Q: What does PBEsol ΔSCF on r2SCAN+rVV10 geometries give for α-quartz SiO2(0001) with 9.7 geminal silanols per nm² (remark: its lab check passed, but had no case like this)?
A: The core-level Si 2p3/2 binding energy (interior line, about 5 Å deep, from the vacuum level, calibrated to one measured line) is 108.44 eV and the core-level O 1s binding energy (interior line, about 5 Å deep, from the vacuum level, calibrated to one measured line) is 537.98 eV.

Q: What does PBEsol ΔSCF on r2SCAN+rVV10 geometries give for a surface Si atom (bonded to 3 Si, and to F of the adsorbate; 2.8 Å below the adsorbate-free surface's top heavy atom; one of 2 alike) beside reacted ClF3 (split into Cl (on Si) and 3 × F (on Si)) on Si(100)-2×1 surface saturated with H–Si–Si–OH dimers, all oriented the same way within a row (at a coverage of 0.85/nm²) (remark: other products may be lower)?
A: The core-level Si 2p3/2 binding energy (from the vacuum level of the adsorbate-free surface, calibrated to one measured line) is 104.58 eV and the core-level Si 2p3/2 binding-energy shift (relative to the substrate's own line) is 0.87 eV.